First-principles data

1. isolated neutral Mg–Sc atom pair, lowest-lying state found, central collision (b = 0), energy in the centre-of-mass frame: scalar-relativistic CCSD(T) (remark: not checked against measurements; less sure, as one determinant describes the pair poorly) distance of closest approach at 1 eV 2.557 Å, distance of closest approach at 100 eV 0.910 Å
2. oxygen vacancy in amorphous indium–gallium oxide (In:Ga atomic ratio 1:1), 180-atom model no. 1: DD-PBE0 + transition-state theory with r2SCAN prefactors (remark: a learned potential made the glass; not checked against measurements) log10 D (cm²/s) at 100 °C, q = +2 -22.1, log10 D (cm²/s) at 200 °C, q = +2 -17.7, log10 D (cm²/s) at 300 °C, q = +2 -14.9, log10 D (cm²/s) at 400 °C, q = +2 -12.9